First-principles data

C14H21NO (space group P21) was studied in HSE, where its calculated band gap E_g equals 3.82 eV.